{"compound": "Ag4CuNi4", "space_group": "C2/m", "method": "EAM (force field)", "compression modulus [GPa]": 110}
{"compound": "BaSrS2O8", "space_group": "P-3m1", "system": "Se-for-S substitution, 1 in 6", "method": "HLE16", "theoretical maximum bandgap in the neighbourhood of the Fermi energy [eV]": 5.198, "theoretical highest occupied to lowest unoccupied eigenvalue gap [eV]": 5.198}
{"compound": "Mg2RuH4", "space_group": "Cmcm", "method": "HISS", "theoretical maximum bandgap in the neighbourhood of the Fermi energy [eV]": 1.921, "theoretical highest occupied to lowest unoccupied eigenvalue gap [eV]": 1.921}
{"compound": "PdPtSb2", "space_group": "P-3m1", "system": "(10-10) surface, 10.7 Å film", "method": "DFT (r2SCAN)", "remark": "doubtful", "density of states within about 0.2 eV of the Fermi energy [states/eV per atom]": 0.504}
{"compound": "EuH2", "space_group": "Pnma", "system": "(001) surface, 6.9 Å film", "method": "hybrid DFT (HSE06)", "IP [eV]": 2.80}
{"compound": "SrHN", "space_group": "I4mm", "system": "(110) slab, 15.9 Å film", "method": "HISS", "IP [eV]": 3.22}
{"compound": "ZrIn2Al", "space_group": "I4/mmm", "system": "(100) slab, 8.2 Å film", "method": "HISS", "remark": "doubtful: it includes the strain energy of another functional's geometry", "surface energy [J/m2]": 1.52}
{"compound": "Ga7AlTe2Se6", "space_group": "P3m1", "system": "Cl-for-Se substitution (site 5 of 6), 1 in 18", "method": "HSE06+D3(BJ)", "theoretical maximum bandgap in the neighbourhood of the Fermi energy [eV]": 1.064, "theoretical highest occupied to lowest unoccupied eigenvalue gap [eV]": 0.000, "largest single-site spin moment (m_max) [μ_B]": 0.095}
{"compound": "Al6PAs5", "space_group": "C222", "system": "neutral antisite P on the Al sublattice (next to 3 As and 1 P), 48-atom cell, from the pure elements", "method": "DFT (r2SCAN)", "E_f [eV]": 3.25}
{"compound": "Ta2Nb4Si5", "space_group": "C2/c", "system": "neutral vacancy on the Si sublattice (next to 5 Nb, 3 Si and 2 Ta), 44-atom cell, from the pure elements", "method": "hybrid DFT (HSE06)", "remark": "doubtful: it includes the strain energy of another functional's geometry", "E_f [eV]": 2.45}
{"compound": "scheelite strontium tungsten oxide", "space_group": "I4_1/a", "method": "hybrid DFT (HSE06)", "theoretical maximum bandgap in the neighbourhood of the Fermi energy [eV]": 5.953, "theoretical highest occupied to lowest unoccupied eigenvalue gap [eV]": 5.953}
{"compound": "Sc2ZrGaN", "space_group": "P4/mmm", "system": "neutral Sc self-interstitial, 40-atom cell, from the pure elements", "method": "r²SCAN+SOC", "remark": "doubtful: it includes the strain energy of another functional's geometry", "E_f [eV]": 4.65}
{"compound": "chalcopyrite zinc germanium diarsenide", "space_group": "I-42d", "system": "Nb-for-Ge substitution, 1 in 10", "method": "DFT (r2SCAN)", "substitution energy E_sub [eV]": 0.71}
{"compound": "Ti2WB2", "space_group": "P4/mbm", "method": "TM", "remark": "doubtful: it includes the strain energy of another functional's geometry", "E_form [eV/atom]": -0.70}
{"compound": "GaAl3N2P2", "space_group": "P3m1", "system": "(11-20) surface, 7.0 Å film", "method": "DFT (r2SCAN)", "surface energy [J/m2]": 0.55}
{"compound": "AuO", "space_group": "I4_1/a", "system": "(110) slab, 12.0 Å film", "method": "WC", "WF [eV]": 6.22}
{"compound": "AgRh3Pt5", "space_group": "Fmm2", "method": "DFT (r2SCAN)", "density of states within about 0.4 eV of the Fermi energy [states/eV per atom]": 1.529, "G_Hill [GPa]": 84.52, "VRH Young's modulus [GPa]": 227.6, "ΔE_mix vs. I4/mmm Rh4Pt5 and I4/mmm Ag4Pt5 [meV/atom]": 60.74, "isotropic Poisson ratio (VRH)": 0.346, "polycrystalline longitudinal elastic wave velocity vl [km/s]": 4.575}
{"compound": "Fe2Pt2Pd5", "space_group": "C2/m", "system": "(010) slab, 5.7 Å film", "method": "DFT (r2SCAN)", "WF [eV]": 4.83}
{"compound": "Y2Pt3ZnGa4", "space_group": "P-4m2", "system": "neutral vacancy on the Ga sublattice (site 3 of 3), 30-atom cell", "method": "DFT (r2SCAN)", "density of states within about 0.4 eV of the Fermi energy [states/eV per atom]": 0.476}
{"compound": "InGa2Al2N5", "space_group": "I4mm", "method": "hybrid DFT (HSE06)", "a [Å]": 3.016, "unit cell dimension c [Å]": 21.27, "volumetric mass density [g/cm^3]": 6.491, "mean NN distance [Å]": 2.023, "shortest interatomic contact [Å]": 1.975}
{"compound": "In4NP2As", "space_group": "Pmm2", "system": "C-for-N substitution, 1 in 4", "method": "hybrid DFT (HSE06)", "density of states within about 0.4 eV of the Fermi energy [states/eV per atom]": 0.137}
{"compound": "Hf2TiPt9", "space_group": "P4/mmm", "method": "optPBE-vdW", "density of states within about 0.4 eV of the Fermi energy [states/eV per atom]": 0.459}
{"compound": "Ta3Nb2CrC6", "space_group": "P3m1", "system": "neutral Ta-on-Nb antisite (site 2 of 2), 48-atom cell, from the pure elements", "method": "DFT (r2SCAN)", "E_f [eV]": -0.11}
{"compound": "D019 Ti3In", "space_group": "P6_3/mmc", "system": "Ta-for-In substitution, 1 in 6", "method": "vdW-DF", "density of states within about 0.4 eV of the Fermi energy [states/eV per atom]": 1.254}
{"compound": "Pb4STe2Se", "space_group": "I4/mmm", "method": "r²SCANh", "theoretical band gap [eV]": 0.93}
{"compound": "Au3Ag8", "space_group": "C2/m", "method": "r²SCAN-L", "theoretical band gap [eV]": 0.00}
{"compound": "BaPt2Cd4", "space_group": "P4_2/mnm", "system": "Mg-for-Cd substitution, 1 in 16", "method": "HISS", "density of states within about 0.4 eV of the Fermi energy [states/eV per atom]": 0.274}
{"compound": "NiAs-type scandium monotelluride", "system": "Pb-for-Sc substitution, 1 in 24", "method": "PET-OMAD-S (machine-learned potential)", "substitution energy E_sub [eV]": 2.64}
{"compound": "Nb2Pt9Au", "space_group": "P4/mmm", "system": "neutral antisite Pt on the Nb sublattice, 24-atom cell", "method": "r²SCAN+SOC", "density of states within about 0.4 eV of the Fermi energy [states/eV per atom]": 0.787}
{"compound": "Nb2VSe4", "space_group": "C2/m", "system": "(010) slab, 3.4 Å film", "method": "DFT (r2SCAN)", "remark": "not the ground state", "mean NN distance [Å]": 2.515, "z_max − z_min of the slab's atomic positions [Å]": 2.566, "shortest interatomic contact [Å]": 2.510}
{"compound": "Ba3Hg10In", "space_group": "C2/m", "system": "neutral vacancy on the Ba sublattice (18-fold site), 28-atom cell, from the pure elements", "method": "PET-OMat-S (machine-learned potential)", "E_f [eV]": 2.02}
{"compound": "InGaTe2", "space_group": "P-3m1", "system": "atomically thin sheet, 3 layers", "method": "DFT (LDA)", "remark": "doubtful", "CBM depth below vacuum [eV]": 4.54}